Calculated properties

## reaction Rh(Me-amd)* → Rh(CH3NC(CH2)NCH3)* + H* on Si-terminated MnP-type RhSi(011) (axes b < a < c), Me-amd: N,N'-dimethylacetamidinate
harmonic transition-state theory on optB88-vdW//rev-vdW-DF2 results
remark: the same calculation in rev-vdW-DF2 missed its lab check on barriers
log10 k_fwd (s⁻¹) at 200 °C: -1.0
log10 k_fwd (s⁻¹) at 300 °C: 1.2
log10 k_fwd (s⁻¹) at 400 °C: 2.8
lg(k_rev/s⁻¹) at 300 °C, site-normalised, unit coverages: 3.0

## a free-standing (001) film of 6 cation layers cut from antipolar orthorhombic (Pbca) Hf0.5Zr0.5O2, indexed on a 10.0 × 5.2 × 5.1 Å cell, Hf and Zr in alternate planes, with 5 H2O taken up on each face per 53 Å² cell
LDA on r²SCAN+rVV10 geometries results
remark: not checked against measurements; some molecules are loosely bound and turn easily; sensitive to the arrangement of H
magnitude of the vacuum-level offset between the two faces: 0.01 eV

## amorphous Al2O3 with 7.2×10¹⁴ OH/cm², reaction O-H* + MoCl5 → O-MoCl4* + HCl at a full inhibitor layer of butyltrihydroxysilane (bound by Si(nBu)(OH)3 + OH* → SiC4H11O3* + H2O; 3.6 per nm²), less one molecule per cell,, lateral cell area: 1.11 nm²
r²SCAN+rVV10 results
remark: an unconfirmed saddle; one patch of a glass that a learned potential made; the reference layer relaxed to a lower form; the slab has a lower form
transition-state H–Cl distance (reacting atoms): 1.50 Å
transition-state Mo–O distance (reacting atoms): 1.76 Å
transition-state O–H distance (reacting atoms): 1.28 Å
transition-state Mo–Cl distance (reacting atoms): 2.75 Å

## monoclinic ZrO2, space group P21/c, doped with lanthanum (6.25% of cation sites) and containing 1.56% compensating oxygen vacancies, unstressed, disorder represented by a single Zr30La2O63 quasirandom cell
r2SCAN results
remark: not checked against measurements
short lattice constant of the pseudocubic cell: 5.176 Å
b_pc (a_pc ≤ b_pc ≤ c_pc): 5.267 Å
longest pseudocubic lattice parameter: 5.343 Å